Computed values

Calculations on FrPbI2Br in P4/mmm with HSE06 yield a calculated E_g of 1.8 eV.
With r2SCAN, we obtain for Sc2Cr2Ge2C in #139 a single-crystal elastic constant C11 of 210 GPa, a single-crystal elastic constant C12 of 39.9 GPa, a single-crystal elastic constant C13 of 43.2 GPa, a single-crystal elastic constant C33 of 235 GPa, a single-crystal elastic constant C44 of 53.9 GPa and a single-crystal elastic constant C66 of 89.6 GPa.